First-principles data

orthorhombic La2PtSi2 (lanthanum platinum silicide) [#63]; r2SCAN; density 7.34 g/cm³; energy above competing phases 36 meV/atom; cohesive energy 5.62 eV/atom; states at Fermi level 0.48 per eV per atom
orthorhombic gadolinium oxybromide [#59]; PBE; magnetic moment 0.00 μB/atom
tetragonal CuGaSiSe4 [#82]; r2SCAN+rVV10; volume 22.8 Å³/atom
Ag7ZrF15 [Cm]; HSE06; calculated band gap 1.98 eV